formula	symmetry	system	theory	remark	substitution energy E_sub [eV]
SnCuYS3	Ama2, #40	Cd_Cu defect, 1 in 6	r2SCAN+rVV10	doubtful: it includes the strain energy of another functional's geometry	1.37